Simulation summary

Task: estimate the DFT (r2SCAN) result for Cs6LaSc(AsO4)4 (space group P-3m1).
Answer: formation energy -2.2 eV atom⁻¹

Task: estimate the DFT (r2SCAN) result for Ru2Ir2B (space group P63/mmc).
Answer: formation energy -0.1 eV atom⁻¹

Q: What does DFT (r2SCAN) give for Mg2Pt3Ge (space group R-3m)?
A: The formation energy is -0.7 eV atom⁻¹.

Q: What does DFT (r2SCAN) give for ilmenite-type zinc tin trioxide (space group R-3)?
A: The formation energy is -1.7 eV atom⁻¹.

Q: What does DFT (r2SCAN) give for B2 MgAu (space group Pm-3m)?
A: The formation energy is -0.6 eV atom⁻¹.

Task: estimate the r2SCAN+rVV10 result for PaTe (space group Pm-3m) (NM calculation).
Answer: formation energy -0.7 eV atom⁻¹

Task: estimate the DFT (r2SCAN) result for HfCu4In (space group F-43m).
Answer: formation energy -0.1 eV atom⁻¹

Task: estimate the DFT (r2SCAN) result for RhPt2Zn (space group P2/m).
Answer: formation energy -0.3 eV atom⁻¹

Q: What does DFT (r2SCAN) give for NdNiRuSb2 (space group P4/nmm)?
A: The formation energy is -0.7 eV atom⁻¹.

Q: What does r2SCAN+rVV10 give for MgGaIO6 (space group P312)?
A: The formation energy is -1.5 eV atom⁻¹.

Q: What does r2SCAN+rVV10 give for PbLa2I2 (space group P-3m1)?
A: The formation energy is -1.4 eV atom⁻¹.

Q: What does r2SCAN+rVV10 give for rocksalt yttrium(II) oxide?
A: The formation energy is -3.1 eV atom⁻¹.

Task: estimate the DFT (r2SCAN) result for Pt5Ga (space group P-62m).
Answer: formation energy -0.2 eV atom⁻¹

Q: What does r2SCAN+rVV10 give for W2SCl2 (space group Cmcm)?
A: The formation energy is -0.8 eV atom⁻¹.

Task: estimate the r2SCAN+D4 result for titanium(III) oxyfluoride (TiOF) (space group P2_1/c).
Answer: formation energy -3.4 eV atom⁻¹

Task: estimate the r2SCAN+rVV10 result for beryllium telluride (BeTe) (space group F-43m).
Answer: formation energy -0.5 eV atom⁻¹